Calculated properties

r2SCAN+rVV10 run on H-terminated AlN(0001)-(2×2) with N adatoms, neutral B atom on Al's site, 1.00 nm² supercell (remark: includes a rearrangement of the surface; the dopant has lost some of that site's bonds) finished: Bader charge of the B atom (in the top atomic layer (a site that bears an adatom)) = 2.24 e, Bader charge of the B atom in the third atomic layer = 2.25 e